Calculated properties

## lithium hydrosulfide [Pmc2₁]
r²SCAN+rVV10 results
mass density: 1.44 g/cm3
E_coh per atom: 3.21 eV/atom
lab value: LiHS (P42/mmc): density = 1.38 g/cm³

## Ba₂EuNiO₉Ta₂ [P3m1]
r²SCAN+U results
mass density: 8.25 g/cm3
energy relative to competing phases: 35 meV atom⁻¹

## Li₃Sn [Fm3̄m]
DFT-r2SCAN results
mass density: 3.27 g/cm3
energy relative to competing phases: 16 meV atom⁻¹
E_coh per atom: 2.41 eV/atom
density of states at the Fermi level: 0.32 per eV per atom

## Cs₂LiO₄V [Cmc2₁]
DFT-PBE results
mass density: 4.06 g/cm3
E_coh per atom: 4.88 eV/atom

## Sr2SnMoO6 [P21/c]
r²SCAN+U results
mass density: 6.16 g/cm3
energy relative to competing phases: 22 meV atom⁻¹

## Ge₂K₂O₃ [I2₁3]
DFT-r2SCAN results
mass density: 3.51 g/cm3
energy relative to competing phases: 57 meV atom⁻¹
E_coh per atom: 4.17 eV/atom

## N₂Nb₃ [P6₃/mmc], ISPIN = 1
DFT-r2SCAN results
mass density: 8.21 g/cm3
E_coh per atom: 6.78 eV/atom
density of states at the Fermi level: 0.567 per eV per atom

## Mn6BeZnC2 [Fm-3m]
DFT-r2SCAN results
mass density: 5.80 g/cm3
E_coh per atom: 4.04 eV/atom
density of states at the Fermi level: 0.369 per eV per atom

## AuNZr₃ [Pm3̄m]
DFT-r2SCAN results
mass density: 9.16 g/cm3
E_coh per atom: 6.13 eV/atom
density of states at the Fermi level: 0.56 per eV per atom

## CrMoNa₂O₄ [R3̄m]
r²SCAN+U results
mass density: 4.91 g/cm3
energy relative to competing phases: 20 meV atom⁻¹

## Br₆NaP [R3]
DFT-r2SCAN results
mass density: 3.66 g/cm3
energy relative to competing phases: 144 meV atom⁻¹
E_coh per atom: 2.14 eV/atom

## Th(BH4)4 [I422]
r²SCAN+rVV10 results
mass density: 3.19 g/cm3
energy relative to competing phases: -76 meV atom⁻¹
E_coh per atom: 3.53 eV/atom
lab value: Th(BH4)4 (P41212): density = 2.56 g/cm³

## Ba₃Dy₂O₆ [R3̄c]
DFT-HSE06 results
mass density: 7.04 g/cm3
energy relative to competing phases: 26 meV atom⁻¹

## CrLi₄MnN₄ [Pmmn]
DFT-r2SCAN results
mass density: 3.17 g/cm3
energy relative to competing phases: 24 meV atom⁻¹
E_coh per atom: 3.95 eV/atom

## Cs2NaTeBr6 [I4/mmm]
r²SCAN+rVV10 results
mass density: 4.07 g/cm3
E_coh per atom: 2.70 eV/atom

## IrLa₂Si [Cmc2₁]
DFT-r2SCAN results
mass density: 8.34 g/cm3
E_coh per atom: 5.72 eV/atom
density of states at the Fermi level: 0.79 per eV per atom

## Cu₂I₃Tl [Cmcm]
DFT-r2SCAN results
mass density: 6.03 g/cm3
energy relative to competing phases: 16 meV atom⁻¹
E_coh per atom: 2.65 eV/atom

## Lu4S3Cl6 [P1]
DFT-PBE results
mass density: 4.27 g/cm3
energy relative to competing phases: 26 meV atom⁻¹
E_coh per atom: 4.82 eV/atom

## Au₂Ga₂In [P6₃/mmc]
DFT-r2SCAN results
mass density: 10.68 g/cm3
E_coh per atom: 3.25 eV/atom
density of states at the Fermi level: 0.32 per eV per atom

## BeCm2TiO6 [R3]
DFT-r2SCAN results
mass density: 8.63 g/cm3
energy relative to competing phases: 134 meV atom⁻¹
E_coh per atom: 6.59 eV/atom

## chlorotrifluorosilane [R3m]
DFT-r2SCAN results
mass density: 1.86 g/cm3
energy relative to competing phases: 21 meV atom⁻¹

## BiLuSe₃ [Cmc2₁]
vdW-DF3-opt2 results
mass density: 7.47 g/cm3
energy relative to competing phases: 57 meV atom⁻¹

## Cu₂O₄P [I4̄2m]
DFT-r2SCAN results
mass density: 4.50 g/cm3
energy relative to competing phases: 28 meV atom⁻¹
E_coh per atom: 4.72 eV/atom
density of states at the Fermi level: 0.34 per eV per atom

## F₆KMn₂ [Fm3̄m]
DFT-PBE results
mass density: 3.27 g/cm3
energy relative to competing phases: -8 meV atom⁻¹
E_coh per atom: 4.29 eV/atom
density of states at the Fermi level: 0.16 per eV per atom

## Gd₃Li₂Mg₁₃Ru₂ [P4/mmm]
DFT-r2SCAN results
mass density: 3.76 g/cm3
energy relative to competing phases: 23 meV atom⁻¹
E_coh per atom: 2.59 eV/atom
density of states at the Fermi level: 0.40 per eV per atom

## CsCuCl3 [R-3]
r²SCAN+rVV10 results
mass density: 2.20 g/cm3
energy relative to competing phases: 124 meV atom⁻¹
E_coh per atom: 3.12 eV/atom

## SrAc2Sc2O7 [I4/mmm]
DFT-r2SCAN results
mass density: 6.95 g/cm3
energy relative to competing phases: 44 meV atom⁻¹
E_coh per atom: 6.69 eV/atom

## Ga₂Mn₂O₁₁Sr₄ [Cmmm]
DFT-r2SCAN results
mass density: 5.69 g/cm3
energy relative to competing phases: 100 meV atom⁻¹
E_coh per atom: 5.18 eV/atom

## Cr3F7 [P-1]
r²SCAN+U results
mass density: 3.53 g/cm3

## Bi2ZnO6 [P42/mnm]
r²SCAN+rVV10 results
mass density: 8.44 g/cm3
energy relative to competing phases: 42 meV atom⁻¹
E_coh per atom: 3.77 eV/atom
density of states at the Fermi level: 0.04 per eV per atom

## tellurium dioxide [Ama2]
r²SCAN+rVV10 results
mass density: 5.83 g/cm3
energy relative to competing phases: 44 meV atom⁻¹
E_coh per atom: 3.81 eV/atom
lab value: TeO2 (P41212): cohesive energy = 241.8 kcal/mol, or 3.495 eV per atom; TeO2 (α (paratellurite), P41212): density = 6 g/cm³ (single crystal)

## Al₂Cr₃Li₅O₁₀ [P1̄]
DFT-PBE results
mass density: 3.89 g/cm3
energy relative to competing phases: 14 meV atom⁻¹
E_coh per atom: 5.24 eV/atom